First-principles data

Crystal & Space group & Case & Theory & Remark & Result & experimental value \\
\hline
In6TeSSe4 & Cm & - & PBE+D3(BJ) & - & mean electron mass 0.08 m_e & - \\
wurtzite MgTe & P6_3mc & (10-10) facet, slab thickness = 15.8 Å & HSE06@PBE & - & calculated band gap 3.2 eV & bulk MgTe (β, wurtzite, P63mc): band gap = 3.49 eV (direct) \\
HfZrSe4 & P-3m1 & Bi substituting for Se (site 1 of 4), 1 in 24 & rev-vdW-DF2 & - & substitution energy 2.6 eV & - \\
Mg16ScAl12 & I-43m & Sn substituting for Mg (16-fold site), 1 in 16 & PET-OMAD-S (machine-learned potential) & - & substitution energy -0.1 eV & - \\
ordered Sc0.75Ga0.25N & I4/mmm & (100) facet, slab thickness = 4.5 Å & LDA & - & calculated band gap 1.2 eV & - \\
CsCd4P3 & R-3m & (11-20) facet, slab thickness = 10.9 Å & PW91 & - & calculated smallest direct gap 0.227 eV & - \\
L12 Fe3Pt & - & (111) facet, slab thickness = 4.2 Å & GGA-PBEsol & - & surface energy 2.2 J/m2 & - \\
ordered Sn0.5Si0.5O2 & Cmmm & - & GGA-PBE & - & lattice constant a 6.327 Å; lattice constant b 6.503 Å; lattice constant c 2.979 Å; density 5.713 g/cm³; mean distance to the nearest neighbour 1.852 Å; shortest distance between two atoms 1.773 Å & - \\
ordered Sb2S1.5Te1.5 & - & Br_S (5-fold site) in a sheet, on 1 of 6 sublattice sites & HSE & - & calculated widest gap near the Fermi level 0.770 eV; calculated gap between filled and empty levels 0.000 eV & - \\
ordered Si0.5Ge0.5 & Pm & Va_Si^{×} (site 1 of 4), in the germanium-rich limit, using a cell of 32 atoms & PW91 & doubtful: it includes the strain energy of another functional's geometry & defect formation energy 3.0 eV & - \\
CuGaSSe & P3m1 & (11-20) facet, slab thickness = 7.7 Å & GGA-PBEsol & - & ionization energy 5.2 eV & - \\
K2NaSb & P6_3mc & - & r²SCAN & - & hole mass (harmonic mean over directions) 1.086 m_e & - \\
Mg2Si & Fm-3m & O_i^{×}, in the silicon-rich limit, using a cell of 24 atoms & r²SCAN & - & defect formation energy -3.3 eV & - \\
chalcopyrite LiInS2 & I-42d & Sb substituting for S, 25% Sb & r²SCAN & - & lattice constant a 5.904 Å; lattice constant c 11.51 Å; mean distance from the doped site to its 4 nearest neighbours 2.811 Å; change in volume per atom 9.799 % & - \\
Hf3CN2 & P-3m1 & P_C, on 1 of 4 sublattice sites & GGA-PBE & - & density of states within about 0.4 eV of the Fermi level 0.293 states/eV per atom & - \\
antifluorite Mg2Sn & Fm-3m & (111) surface, 11.7 Å film & GGA-PBEsol & - & surface energy 0.5 J/m2 & - \\